GaAs(100)-(2×2), ending in As-S pairs, recoil ejection of S from the surface, kick along the outward normal to the S atom, which has 2 S-Ga and 1 S-As bonds to the surface and lies 0.35 Å below the highest atom, 1.28 nm² cell at 0 K, one trajectory after a recoil of 7.263 eV by r2SCAN molecular dynamics → magnetic moment within the S's atomic spheres (at 93.7 fs) 1.02 μB, magnetic moment within the S's atomic spheres (at 117.76 fs) 1.06 μB, magnetic moment within the S's atomic spheres (at 142.9 fs) 1.08 μB
S-for-O substituted monoclinic HfO₂(1̄11) at 3.1 atoms/nm², from an initially bare slab, recoil ejection of S from the surface, kick along the outward normal to the S atom, which has 2 S-Hf bonds to the surface and is outermost, 1.31 nm² cell at 0 K, one trajectory after a recoil of 7.964 eV by r2SCAN molecular dynamics → magnetic moment within the S's atomic spheres (at 7.99 fs) 0.00 μB, magnetic moment within the S's atomic spheres (at 17.16 fs) 0.00 μB, magnetic moment within the S's atomic spheres (at 26.46 fs) 0.00 μB, magnetic moment within the S's atomic spheres (at 40.28 fs) 0.48 μB, magnetic moment within the S's atomic spheres (at 56.77 fs) 0.75 μB, magnetic moment within the S's atomic spheres (at 74.75 fs) 0.80 μB